formula & space group & functional & result \\
\hline
ThLi$_5$P$_3$ & Cmcm & r2SCAN shifted to the HSE06 gap & refractive index in the long-wavelength limit 3.21; electronic part of the relative permittivity (ε$_{el}$) 10.3; refractive index at 589 nm 3.53; optical anisotropy Δn in the long-wavelength limit 0.319; Δn at 589 nm 0.554; direct optical absorption onset E$_{onset}$ at 1 μm⁻¹ 1.27 eV \\
NH4Zn4(NH3)(PO4)3 & P-1 & r2SCAN shifted to the HSE06 gap & direct optical absorption onset E$_{onset}$ at 1 μm⁻¹ 6.61 eV; theoretical absorption edge offset above E$_g$ 0.82 eV; direct optical absorption onset E$_{onset}$ at 10 μm⁻¹ 7.36 eV; α$_{dir}$(589 nm) 0.00 per μm; photovoltaic efficiency limit of a 0.5 μm film from direct optical transitions 0.0 % \\
BiLa$_4$SbTe$_2$ & P2/m & r2SCAN+rVV10 & interband contribution to ε$_2$ at 3 eV 8.9; interband contribution to ε$_2$ at 5 eV 9.7 \\
Ni9AlAs2 & P4/mmm & r²SCAN & plasma frequency ω$_p$ 2.34 eV; rms electron group velocity at E$_F$ 2.38 ×10⁵ m/s; figure of merit ρ$_{0λ}$ 23.3 ×10⁻¹⁶ Ω m²; minimum plasma frequency 1.89 eV; maximum Drude plasma frequency 2.53 eV; resistivity–mean free path product along the best axis 20.4 ×10⁻¹⁶ Ω m² \\
HgCs$_2$Se$_2$ & Pbam & r2SCAN+rVV10 & band gap pressure coefficient 56.4 meV/GPa; theoretical band-gap deformation potential dE_g/d ln V -0.89 eV; theoretical dE_g^dir/d ln V -1.07 eV; bulk modulus under hydrostatic loading 15.8 GPa \\
C$_{12}$H$_{10}$Cl$_2$HgN$_2$O$_4$ & P$\bar{1}$ & r2SCAN+rVV10 & nitrogen electric field gradient (V$_{zz}$) -7.11 ×10²¹ V/m²; electric field gradient asymmetry η at the nitrogen nucleus 0.30; magnitude of C$_Q$(N) 3.52 MHz; highest zero-field quadrupole resonance frequency of the N nuclei 2.90 MHz; chlorine electric field gradient (V$_{zz}$) -8.43 ×10²¹ V/m²; electric field gradient asymmetry η at the chlorine nucleus 0.36 \\
PtY$_8$As$_3$Se$_4$ & R$\bar{3}$m & r²SCAN & number of electrons in occupied 4d states per Y atom 2.0; number of electrons in occupied 5d states per Pt atom 9.0; occupied Pt 5d band center relative to the Fermi level -3.68 eV; number of electrons in occupied 4s states per As atom 1.5; occupied As 4s band center relative to the Fermi level -11.28 eV; number of electrons in occupied 4p states per As atom 4.0 \\
TiGd$_2$O$_5$ & P2$_1$/c & r²SCAN & electron band mass 3.30 m0 \\
Ta2CrMn & Fm-3m & r²SCAN & on-site magnetic moment m_Ta -0.19 Bohr magnetons; on-site magnetic moment m_Cr 0.69 Bohr magnetons; on-site magnetic moment m_Mn 0.59 Bohr magnetons \\
MnCrNbTi & F$\bar{4}$3m & r²SCAN & interband contribution to ε$_2$ at 3 eV 27; interband contribution to ε$_2$ at 5 eV 14 \\
RuK$_3$Rb$_2$O$_6$ & C2/m & r²SCAN & energy above hull (E$_{hull}$) 80 meV per atom; cohesive energy of the solid 3.64 eV atom⁻¹; D$_{calc}$ 3.81 g/cm³ \\
HgK$_2$Rb$_2$As$_2$ & R$\bar{3}$m & r2SCAN+rVV10 & effective mass of holes in the a–b plane 2.2 m0; c-axis hole mass m$_h$,c 4.3 m0 \\